Calculated properties

Within r2SCAN, the (1 1 0) tetragonal Hf4Ru5Y surface [P4/mmm] (t_film = 9.1 Å) is found to have a surface energy σ of 2.38 J/m^2. the (1 1 1) cubic Cd3Zr surface [Pm-3m] (t_film = 10.0 Å) was studied in HSE03 (remark: doubtful: it includes the strain energy of another functional's geometry), where its surface energy σ equals 1.04 J/m^2. the (1 0 1) tetragonal BaFe2Se4 surface [I4/m] (t_film = 12.9 Å) was studied in vdW-DF-cx (remark: not the ground state; doubtful: it includes the strain energy of another functional's geometry), where its surface energy σ equals 0.99 J/m^2. Within PBEsol, the (0 1 0) orthorhombic AgMo6 surface [Fmmm] (t_film = 4.4 Å) is found to have a surface energy σ of 2.54 J/m^2. The (001) surface of Y4CoPd [C2/c] (10.2 Å film) was studied in LDA (remark: doubtful: it includes the strain energy of another functional's geometry), where its surface energy σ equals 1.35 J/m^2. the (10-10) hexagonal Te2Ti6Zn surface [P-62m] (t_film = 12.2 Å) was studied in PBEsol, where its surface energy σ equals 1.49 J/m^2. the (1 1 0) tetragonal CuNi4 surface [I4/m] (t_film = 11.7 Å) was studied in vdW-DF-cx (remark: doubtful: it includes the strain energy of another functional's geometry), where its surface energy σ equals 3.28 J/m^2. Within HISS+SOC, the (1 0 0) tetragonal PtSi2Zr2 surface [P4/mbm] (t_film = 9.5 Å) (remark: doubtful: it includes the strain energy of another functional's geometry) is found to have a surface energy σ of 2.12 J/m^2. the (11-20) rhombohedral AsCuGeS surface [R3m] (t_film = 5.7 Å) was studied in HSE12s (remark: doubtful: it includes the strain energy of another functional's geometry), where its surface energy σ equals 0.66 J/m^2. the (11-20) rhombohedral CsS2Yb surface [R-3m] (t_film = 7.9 Å) was studied in MS2 (remark: doubtful: it includes the strain energy of another functional's geometry), where its surface energy σ equals 0.49 J/m^2. the (0 1 0) monoclinic Hf5N6Y surface [C2/m] (t_film = 9.6 Å) was studied in HSEsol (remark: doubtful: it includes the strain energy of another functional's geometry), where its surface energy σ equals 3.42 J/m^2. The (110) surface of SrTcO3 [C2/m] (10.4 Å film) was studied in MACE-MPA-0+D3(BJ) (machine-learned potential), where its surface energy σ equals 0.98 J/m^2. Within LDA, the (1 1 0) cubic CuGaZr surface [F-43m] (t_film = 8.4 Å) (remark: doubtful: it includes the strain energy of another functional's geometry) is found to have a surface energy σ of 2.20 J/m^2. Within PBEsol, the (0001) rhombohedral Mo2TaW2 surface [R-3m] (t_film = 4.6 Å) is found to have a surface energy σ of 3.27 J/m^2. Within PBEsol, the (0 1 0) monoclinic Sb5SeY6 surface [C2/m] (t_film = 6.4 Å) is found to have a surface energy σ of 1.24 J/m^2. the (1 0 0) tetragonal BaBiLi surface [P4/nmm] (t_film = 7.5 Å) was studied in WC (remark: doubtful: it includes the strain energy of another functional's geometry), where its surface energy σ equals 0.70 J/m^2.